production of OH⁻ plus Nb(OH)₃ by dissociative attachment of a free electron to vapor-phase Nb(OH)₄ by r²SCAN-D4//ωB97X-D3(BJ) (remark: not checked against measurements; a ground state's spin is unsure) → thermochemical threshold at 0 K 3.12 eV
gas-phase dissociative electron attachment e⁻ + 1-C4H8 → C2H5⁻ + C2H3, parent molecule: 1-butene by PBE0-D3(BJ)//ωB97X-D3(BJ) (remark: not checked against measurements) → thermochemical threshold at 0 K 4.51 eV
the gas-phase dissociative electron attachment e⁻ + Ir(SiH3)(CO) → Ir(SiH3)⁻ + CO by CCSD(T)//ωB97X-D3(BJ) (remark: not checked against measurements) → thermochemical threshold at 0 K 0.47 eV
the gas-phase dissociative electron attachment e⁻ + TiS → Ti + S⁻ by CCSD(T)//ωB97X-D3(BJ) (remark: not checked against measurements; some of this molecule's thresholds have a large triples correction; a ground state's spin is unsure) → thermochemical threshold at 0 K 2.54 eV
gas-phase dissociative ionization e⁻ + SiCl2(OMe) → SiCl2⁺ + OCH3 + 2 e⁻ by ωB97M-V//ωB97X-D3(BJ) (remark: not checked against measurements) → thermochemical threshold at 0 K 12.47 eV
dissociative electron capture by gaseous Si(SH)₃ to form the Si(SH)₂⁻ anion and neutral SH by r²SCAN-D4//ωB97X-D3(BJ) (remark: not checked against measurements) → thermochemical threshold at 0 K 1.28 eV
formation of the IrCl₃⁺/H⁻ ion pair in electron collisions with free IrHCl₃ molecules by PBE0-D3(BJ)//ωB97X-D3(BJ) (remark: not checked against measurements; a ground state's spin is unsure) → thermochemical threshold at 0 K 11.39 eV
the gas-phase ion-pair formation e⁻ + Fe(C4H6)(CO) → Fe(CO)⁻ + 1,3-C4H6⁺ + e⁻, ligand: butadiene by PBE0-D3(BJ)//ωB97X-D3(BJ) (remark: not checked against measurements) → thermochemical threshold at 0 K 10.11 eV